Within DFT-r2SCAN, the perfect dislocation of pure screw character in AsGa in F-43m, No. 216 (Burgers vector 1/2⟨110⟩, line along ⟨110⟩, core structure: shuffle set, in the middle of a six-membered ring, dipole array with cores 20 Å apart) (remark: the same calculation in HSE06 missed its lab check) is found to have an E_HOMO − E_VBM(bulk), with bulk E_g = 0.96 eV of 0.16 eV and a lowest unoccupied level relative to the bulk VBM (bulk band gap 0.96 eV) of 0.69 eV.
Within LAK on r²SCAN geometries, an O atom (neighbours Ga at 1.85 Å (which has 4 O), Zn at 2.00 Å (4 O), Zn at 2.08 Å (5 O), Zn at 2.28 Å (5 O); H at 2.00 Å; 2.0 Å from the defect) at interstitial H (charge 0; as H on metal; nearest metals Zn at 1.8 Å, Ga at 2.3 Å, Zn at 2.4 Å, Ga at 2.5 Å and Ga at 3.3 Å) in a-InGaZnO4 cooled at a rate of 270 × 10¹² K/s (remark: a learned potential made the glass; the structure isn't a minimum in HSE06; this form is never the stable one in HSE06) is found to have a local s spin magnetization inside the PAW sphere of 0.009 electrons and a l = 1 projected spin population in the atom's PAW augmentation sphere of 0.126 electrons.
Within ωB97M-V/SMD//B3LYP-D4, Si-O bond breaking by OH⁻(aq) in SiO2 modeled as a Si(OSiH3)3-OSiH3 cluster (3 additional explicit water molecules, 1 M etchant, associative mechanism) (remark: this method missed its lab check; the change with temperature is unreliable) is found to have a ΔG‡(80 °C, largest rise from reactants or any earlier minimum) of 66.8 kJ mol⁻¹ and a log10 of the Eyring rate constant per bond (s⁻¹) at 80 °C and 1 M etchant of 3.0.
Ti on Si's site next to a vacancy of Si in 4H-SiC in P63mc (4H polytype, charge -3, spin 1/2, on the hexagonal site of Si and the quasi-cubic site of Si, about C1 symmetry, nucleus: C with 3 Si at 1.83 Å, with the most spin) was studied in DD-PBE0 on HSE06 geometries, where its isotropic ¹³C hyperfine coupling constant equals 114 MHz, its axial component b of the carbon-13 hyperfine tensor (A∥ = a + 2b) equals 58.2 MHz and its spin density integrated over the atom's Voronoi cell equals 0.657 electrons.
Ge on B's site beside an adatom of H in free-standing monolayer h-BN was studied in r²SCAN+rVV10 (remark: depends on the cell's size; not checked against measurements), where its pair binding energy for neutral defects (positive = bound) equals 3.53 eV.
Within HISS, an O2 molecule at an interstitial site in amorphous InGaZnO with an In:Ga:Zn ratio of 2:3:1 (void-adjacent site whose q = 0 configuration is triplet O2 with neither O metal-bound) (remark: a learned potential made the glass; not checked against measurements, and a related check on crystals missed; one site in one model) is found to have an effective electron–electron correlation energy U of 0.20 eV.
Fe in an interstitial position in sapphire (Al2O3) (charge +1, spin 3/2, about Ci symmetry, nucleus: Al with 6 O at 1.84 to 1.98 Å, 3.69 Å from the atom with the most spin, mean of 2 alike) was studied in PBEsol on HSE06 geometries (remark: the isotropic part lacks core polarization), where its a_iso(²⁷Al) equals 1.78 MHz and its axial hyperfine coupling constant b of ²⁷Al with A∥ = a + 2b equals 0.45 MHz.
A surface Hf atom (bonded to 6 O, and to I of the adsorbate; 1.8 Å below the adsorbate-free surface's top heavy atom) beside the adsorbed product of the step O-H* + O-HfI3* → (O)2HfI2* + HI (earlier: HfI4 binds at O-H and loses I as HI) on hydroxylated monoclinic HfO2(-111), with 2.3 terminal OH and 2.3 bridging OH per nm² (coverage 0.76 per nm²) was studied in PBEsol ΔSCF on r²SCAN+rVV10 geometries (remark: its lab check passed, but had no case like this; the product may have lower forms; less sure for a transition metal in a compound), where its XPS chemical shift of Hf 4f7/2 from the substrate component equals 0.03 eV.
the H3PO4-aided aqueous reaction of water with the SiO2 model cluster Si(OSiH3)3-OSiH3 that breaks the Si–O bond (3 additional explicit water molecules, 1 M etchant, direct pathway without adduct formation) was studied in PBE0-D3(BJ)/SMD//B3LYP-D4 (remark: this method missed its lab check), where its G(reactant complex) − G(separated reactants) at 25 °C equals 25.9 kJ mol⁻¹, its Gibbs energy at 25 °C of the activated complex (forming Si···O, breaking Si···O, transfer of 4 H) minus that of the isolated reactants equals 90.5 kJ mol⁻¹ and its G(product complex) − G(separated reactants) at 25 °C equals 27.2 kJ mol⁻¹.
Pca2₁ HfO2 with Ce on 6.25% of cation sites, the dopants filling neighbouring cation planes one after another along b (Hf30Ce2O64 periodic cell, no epitaxial constraint, relaxed lattice) was studied in r²SCAN+rVV10, where its mean Bader net atomic charge on cerium equals 2.42 e, its mean Bader net atomic charge on hafnium equals 2.73 e and its mean Bader net atomic charge on oxygen equals -1.36 e.
an isolated neutral Ga–Ta atom pair (lowest state identified, spin-unrestricted SCF) was studied in scalar-relativistic MP2 (remark: unlike r2SCAN's), where its net number of unpaired spins at a separation of 1.5 Å equals 0.00, its net number of unpaired spins at a separation of 1.6 Å equals 0.00, its net number of unpaired spins at a separation of 2 Å equals 0.00 and its net number of unpaired spins at a separation of 2.2 Å equals 0.00.
Within DFT-r2SCAN, C in an interstitial position paired with B on a lattice site in c-Si (charge +1, C3v symmetry, local vibrational mode: the highest of 2, mainly a stretch of C-B) (remark: the structure may be metastable in r2SCAN) is found to have a harmonic isotope shift ν(¹³C) − ν(¹²C) for substitution of the defect C atom of -21.0 cm⁻¹ and an isotopic shift Δν in the harmonic approximation (¹⁰B relative to ¹¹B at the B atom of the defect) of 41.8 cm⁻¹.